Calculated properties

Within transition-state theory on r2SCAN+rVV10, a single Cu adatom on O-covered Pt(111) (θ_O = 0.25 ML) (remark: not checked against measurements; the program warned about an electronic state; the added element's arrangement is assumed) is found to have an adatom hop rate per path along the easy diffusion direction at 25 °C of 1.8e+08 s⁻¹, an adatom hop rate per path along the easy diffusion direction at 100 °C of 1.2e+09 s⁻¹, an adatom hop rate per path along the easy diffusion direction at 250 °C of 1.1e+10 s⁻¹ and an adatom hop rate per path along the easy diffusion direction at 400 °C of 3.8e+10 s⁻¹. Within r2SCAN+rVV10, the band of the bend of OH bonded to two Al (the highest in wavenumber of 3 such; one mode per cell) at the reacting site after the step O-H* + O-Hf(OH)3* → (O)2Hf(OH)2* + H2O (earlier: HfCl4 binds at O-H and loses Cl as HCl, then H2O replaces the grafted group's Cl with OH, releasing HCl (three times)) on hydroxylated α-Al2O3(0001), with 15.3 bridging OH per nm² (1.4 nm² cell) (remark: such values missed their lab check in r2SCAN+rVV10; the product may have lower forms) is found to have a harm. freq. of 1002 cm-1 and a harmonic frequency ω of the deuterated analog (D for H) of 734 cm-1. dissociation of adsorbed C2H2 into CHC* and H* on Al-terminated NiAl(100) was studied in harmonic transition-state theory on rev-vdW-DF2 (remark: this method missed its lab check on barriers), where its log10(k_f/s⁻¹) at 200 °C equals -0.4, its log10(k_f/s⁻¹) at 300 °C equals 2.0, its log10(k_f/s⁻¹) at 400 °C equals 3.7, its log10 of the backward rate constant in site⁻¹ s⁻¹ at 300 °C and unit coverages equals 5.0 and its log10 of the reactive sticking probability at 300 °C equals 0.0. Within r2SCAN-D4/SMD//B3LYP-D4, the acid hydrolysis reaction of SiF3-OTi(OH)3 with H3O⁺ (aqueous Si–O cleavage, Ti silicate cluster model) (3 further explicit waters, etchant at 1 mol/L, associative path) (remark: this method missed its lab check; the change with temperature is unreliable; the metal has fewer neighbors than in many solids, so may react far more easily than its film; the metal may hold too few waters; forms with a further bridge, which can be much lower, were left out) is found to have a log10 of the pseudo-first-order Eyring rate constant per bond in s⁻¹ at 80 °C and 1 mol/L etchant of 5.5 and a log10 of the pseudo-first-order Eyring rate constant per bond in s⁻¹ at 160 °C and 1 mol/L etchant of 5.0. the reaction Al(EtCp)Cl2* → Al(EtCp)Cl* + Cl* on Al/Ru-terminated RuAl(110) was studied in rev-vdW-DF2 (remark: this method puts whole depositions too far uphill; an adsorbate's ring lies on the surface, and has nearly left its metal), where its Δ_rE for separately adsorbed species equals 0.16 eV. A C atom (in C8H13Pt; bonded to 3 C, and to N of the surface) of reacted Pt(MeCp)Me3 (split into C8H13Pt (on Ga and N) and CH3 (on Ga)) on clean GaN(10-10) (coverage 1.01 per nm²) was studied in PBEsol ΔSCF on r2SCAN+rVV10 geometries (remark: its lab check passed, but had no case like this; other products may be lower), where its C 1s binding energy (referenced to the vacuum level of the adsorbate-free surface, calibrated to one measured line) equals 291.63 eV. The (F_O + Al_Ti) complex in rutile (TiO2) (charge +1, spin 1/2, about C1 symmetry, nucleus: O with 3 Ti at 1.90 to 2.01 Å, 2.79 Å from the atom with the most spin, mean of 2 alike) was studied in r2SCAN on HSE06 geometries, where its electric quadrupole interaction constant eQV_zz/h of O-17 equals 1.32 MHz and its spin-up minus spin-down electron count in the atom's Voronoi cell equals 0.027 electrons. An O atom (bonded to 3 Ga at 1.82 to 1.93 Å) (the lower in coupling of 2 such) in Ga2O3 (amorphous) (defect-free, quenched sample 8) was studied in r2SCAN with semicore states (remark: such values missed their lab check; a learned potential made the glass; the sign means little, as η is near 1), where its ¹⁷O quadrupole coupling C_Q (eQV_zz/h) equals -4.14 MHz. the reaction Ni(dmap)2* + H* → Ni(dmap)* + Hdmap* on Ni/Si-terminated NiSi(010) (axes b < a < c) (Hdmap: 1-dimethylamino-2-propanol, dmap: 1-dimethylamino-2-propoxide) was studied in harmonic transition-state theory on r2SCAN+rVV10//rev-vdW-DF2 (remark: the same calculation in rev-vdW-DF2 missed its lab check on barriers; the surface itself rearranges; the path's real top is probably higher; only an estimate, as no saddle converged), where its log10(k_f/s⁻¹) at 200 °C, per site at unit coverages equals 3.3, its log10(k_f/s⁻¹) at 300 °C, per site at unit coverages equals 4.8, its log10(k_f/s⁻¹) at 400 °C, per site at unit coverages equals 5.8 and its log10 of the backward rate constant in site⁻¹ s⁻¹ at 300 °C and unit coverages equals -1.8. The Pt_i defect in rhodium silicide RhSi (Pnma) was studied in optB86b-vdW on r2SCAN geometries (remark: not checked against measurements; it pushes an atom of Rh off its site), where its E_sol(Pt) vs. bulk Pt equals 2.53 eV. Within HSE06, the (Zr_Hf + Ti_Hf) complex in monoclinic HfO2 (P21/c) (charge +1, spin 1/2, about C1 symmetry, nucleus: Hf with 7 O at 2.03 to 2.27 Å, 2.27 Å from the atom with the most spin) (remark: hardly checked against measurements for such a metal; the isotropic part lacks core polarization) is found to have an A_iso(¹⁷⁷Hf) of -12.6 MHz and a ¹⁷⁷Hf dipolar HFC A_dip (A∥ = A_iso + 2A_dip) of -0.61 MHz. Within DD-r2SCAN, the (Fe_i + In_Si) complex in Si (net spin 4 μB at charge +1 and 3 μB at charge 0) (remark: such values missed their lab check) is found to have a vertical emission energy for radiative electron capture at charge state +1 of 0.96 eV, a vertical optical ionization energy, electron to the conduction band, initial charge state 0 of 1.11 eV and a Franck-Condon photoionization energy for hole release from charge +1 of 0.19 eV. Within r²SCAN, a Ga atom (bonded to 5 O; to 4 O without the defect; 3.34 Å from the defect) at an O vacancy (charge 0; the missing O was bonded to 1 In and 2 Ga; nearest metals In at 1.2 Å, Ga at 1.6 Å, Ga at 3.2 Å, Ga at 3.3 Å and Ga at 3.4 Å) in amorphous In-Ga-Zn oxide (In:Ga:Zn = 1:4:1) (remark: such values missed their lab check; a learned potential made the glass; includes a lasting rearrangement of the glass) is found to have a quadrupole interaction constant C_Q of the ⁷¹Ga nucleus of 18.6 MHz and a quadrupolar asymmetry of 0.45. Within rev-vdW-DF2, the conversion of adsorbed CHCHCHCCH and adsorbed oxygen into adsorbed CHCCHCHC and adsorbed OH on Cu(111) (remark: not checked against measurements) is found to have a Δ_rE for separately adsorbed species of -0.10 eV. Within B3LYP-D4/C-PCM with no outer waters, the monoanion [Sb(C6H4O2)(OH)4]⁻ in water solution (octahedral, singlet, ligand bound by 2 phenolic O; ligand, in any protonation state: catecholate) is found to have a Sb–O(phenolic) bond length of 2.057 Å, a minimum Sb–OH bond distance of 1.999 Å and a Sb–OH bond length (max) of 2.011 Å. Within harmonic transition-state theory on RPBE//rev-vdW-DF2, the decomposition SiH3CH3* → CH3* + SiH3* on Si/Ti-terminated C54-structured TiSi2(131) (axes a < b < c) (remark: a lower path, on which other bonds change too, may exist) is found to have a log10(k_f/s⁻¹) at 200 °C of -1.5, a log10(k_f/s⁻¹) at 300 °C of 0.9, a log10(k_f/s⁻¹) at 400 °C of 2.5, a log10 of the backward rate constant in site⁻¹ s⁻¹ at 300 °C and unit coverages of -1.1 and a log10 of the reactive sticking probability at 300 °C of -12.4. The (W_Hf + Sr_Hf) complex in hafnium zirconium oxide HfZrO4 (Pc) (polar orthorhombic phase, Hf and Zr in alternate (001) planes, charge +1, spin 1/2, about C1 symmetry, nucleus: O with 1 Hf at 2.08 Å, 1 O at 2.08 Å, 1 Zr at 2.10 Å and 1 Sr at 2.32 Å, with the most spin) was studied in HSE06 (remark: this charge is never the stable one), where its ¹⁷O A-tensor eigenvalue of smallest magnitude equals 40.7 MHz, its ¹⁷O principal hyperfine coupling constant (middle by magnitude) equals 41.7 MHz, its oxygen-17 hyperfine interaction tensor eigenvalue farthest from zero equals -249 MHz and its core-polarisation term of the isotropic ¹⁷O HFCC equals 83.0 MHz. Within r²SCAN, interstitial Cu at the Σ5 (210)[001] symmetric tilt grain boundary in rock-salt TiN (most stable interstitial site, one solute atom per 0.80 nm²) (remark: not checked against measurements) is found to have a segregation energy relative to an interstitial site in bulk TiN (negative = favourable) of -6.92 eV. the reaction Zr(CH3)2Cp2(g) + 2/3 Si3H8(g) → ZrSi2(s) + CpH(g) + 7/2 C2H4(g) + 2/3 H2(g) was studied in r2SCAN+rVV10//rev-vdW-DF2 (remark: this method missed its lab check, putting depositions too far uphill), where its ZPE-uncorrected reaction energy (electronic energies only) equals 1.24 eV, its thermodynamic driving force as ΔG of reaction at 200 °C, each gas at 1 bar equals -0.92 eV, its thermodynamic driving force as ΔG of reaction at 300 °C, each gas at 1 bar equals -1.39 eV and its thermodynamic driving force as ΔG of reaction at 400 °C, each gas at 1 bar equals -1.84 eV. Within HSE06-D3(BJ)//r2SCAN+rVV10, the etch step (*N)3SiF + HF(g) + HF(g) → (*N)2SiF2 + *NH + HF(g) (HF breaking the Si-N back bond, with a second HF as the proton's relay) on non-crystalline Si3N4 with surface concentrations [NH2] = 4.3 nm⁻² and [NH] = 4.3 nm⁻² (at the Si that starts bonded to F at 1.61, N at 1.74, N at 1.74 and N at 1.75 Å, whose 1.74 Å bond breaks, 1.16 nm² cell) (remark: r2SCAN+rVV10 missed its lab check on barriers; a barrierless path may exist; a higher saddle may lie on the way; a lower path may exist; a proton is already shared or passed in the adsorbed state; its edge-sharing tetrahedra may be unusually reactive; one patch of a glass that a learned potential made; one site of one small amorphous model; the surface is metastable, as it has a lower form) is found to have an activation barrier relative to the adsorbed reactants of 2.31 eV. the aqueous cleavage of the Si-O bond of Si(OH)2F-OSiH3 (a cluster model of SiO2) by OH⁻ (6 further explicit waters, etchant at 1 mol/L, associative path) was studied in PBE0-D3(BJ)/SMD//B3LYP-D4 (remark: this method missed its lab check), where its Δ‡G at 25 °C (greatest increase from the reactants or any preceding local minimum) equals 59.1 kJ mol⁻¹ and its log10 of the pseudo-first-order Eyring rate constant per bond in s⁻¹ at 25 °C and 1 mol/L etchant equals 2.4. Ti on the Mo site at the tetragonal MoSi2(110)/Si-terminated 3C-SiC(111) coincidence interface (substituting for Mo 1.2 Å from the interface plane, one solute atom per 0.71 nm², matched at 4:9 surface cells, rotated by 0.1°, SiC strained by -2% and -2.3%) was studied in r²SCAN (remark: not checked against measurements; an idealized interface, with no sites tried inside the SiC), where its segregation energy relative to a substitutional site in bulk MoSi2 (negative = favorable segregation) equals -0.33 eV. The Sn_C defect in tungsten carbide W2C (P-31m) (the lowest of the inequivalent sites, rich limits set by the pure elements or spontaneous vacancies, ignoring other compounds) was studied in optB86b-vdW on r2SCAN geometries (remark: not checked against measurements), where its dissolution energy of Sn from bulk Sn (W-rich) equals 7.12 eV and its dissolution energy of Sn from bulk Sn (C-rich) equals 7.28 eV. A surface Zn atom (bonded to 4 O; 1.3 Å below the adsorbate-free surface's top heavy atom) beside the adsorbed product of the step OH* + HCOOH → O2CH* + H2O on (0001) face of wurtzite-structure ZnO after hydroxylation, carrying 5.6 OH bridges per nm² (coverage 0.92 per nm²) was studied in HSE06 ΔSCF on r2SCAN+rVV10 geometries (remark: the slab has an unscreened polarization field; the slab's own field lowers the top's lines by roughly 0.2 eV against the substrate's; its calibration, in a metal, may not carry over; the product may have lower forms), where its Zn 2p3/2 binding energy (referenced to the vacuum level of the adsorbate-free surface, calibrated to one measured line) equals 1024.83 eV.